## Li3PSe4 (I-42m, No. 121)
vdW-DF3-opt1 results
θD from the mean sound velocity: 196.0 K